Calculated properties

Ru(0001) surface with an adatom, added Ru atom (originally bonded to 3 Ru), 1.57 nm² slab cell by r2SCAN+rVV10 => Bader charge of the Ru atom 0.00 e, length of the Ru atom's shortest bond to the surface 2.41 Å